Calculated properties

* PdZrBa2O6 (#225): LDA birefringence Δn (n_e − n_o) 0.000
* Co4IrTi (#216): PBEsol+DMFT calculated band gap E_g 0.00 eV
* AuFeF6 (#148), at the lattice parameters of RuAuF6: r²SCAN highest spin moment of any atom 3.977 μB
* Sc2CdO4 (#227): GGA-PBEsol average electronic part of the relative permittivity 4.630, polarization-averaged long-wavelength refractive index 2.152, birefringence Δn (n_e − n_o) 0.000